Computed values

[DFT-r2SCAN] In4GaP3Sb2 in R3m, No. 160, (11-20)-plane biaxial strain: +1.6%: a-axis lattice constant = 4.333 Å, cell length c = 53.95 Å, mass density = 4.982 g/cc, average nearest-neighbour interatomic distance = 2.607 Å, minimum first-shell coordination distance d_min of Sb = 2.680 Å, maximum distance from Sb to its first-shell neighbors = 2.856 Å
[DFT-PBEsol] aluminum arsenide, 6 GPa: a-axis lattice constant = 5.548 Å, mass density = 3.964 g/cc, average nearest-neighbour interatomic distance = 2.402 Å, minimum first-shell coordination distance d_min of As = 2.402 Å, maximum distance from As to its first-shell neighbors = 2.402 Å, change in cell volume = -6.882 % [measured: AlAs (zincblende, F-43m) at ambient pressure: a = 5.661 Å (298 K), density = 3.76 g/cm³]
[DFT-HSE06] KMg4Sb3 in R-3m: a-axis lattice constant = 4.728 Å, cell length c = 37.89 Å, mass density = 3.406 g/cc, average nearest-neighbour interatomic distance = 2.900 Å
[r2SCAN+rVV10] Cu2CrS4 in P-42m, No. 111, (001)-plane biaxial strain: +2%: a-axis lattice constant = 5.311 Å, cell length c = 5.069 Å, mass density = 3.569 g/cc, average nearest-neighbour interatomic distance = 2.167 Å, minimum first-shell coordination distance d_min of Cr = 2.126 Å, maximum distance from Cr to its first-shell neighbors = 2.126 Å
[DFT-HSE06] CdAlSiN3 in P2_1, No. 4, (100)-plane biaxial strain: -3%: a-axis lattice constant = 5.613 Å, b-axis length = 4.898 Å, cell length c = 5.630 Å, mass density = 5.330 g/cc, average nearest-neighbour interatomic distance = 1.830 Å, minimum first-shell coordination distance d_min of Al = 1.834 Å
[DFT-r2SCAN] Nb5Mn in P4/mmm: a-axis lattice constant = 3.195 Å, cell length c = 9.842 Å, mass density = 8.586 g/cc, average nearest-neighbour interatomic distance = 2.761 Å, average nearest-neighbor distance around Mn (CN = 8) = 2.705 Å
[DFT-r2SCAN] SrCa2P2 in P-3m1, No. 164: a-axis lattice constant = 4.706 Å, cell length c = 7.493 Å, mass density = 2.655 g/cc, average nearest-neighbour interatomic distance = 2.924 Å
[DFT-r2SCAN] LaZnSi in P-6m2, No. 187, (0001)-plane biaxial strain: +2%: a-axis lattice constant = 4.294 Å, cell length c = 4.367 Å, mass density = 5.535 g/cc, average nearest-neighbour interatomic distance = 2.754 Å, minimum first-shell coordination distance d_min of La = 3.303 Å, maximum distance from La to its first-shell neighbors = 3.303 Å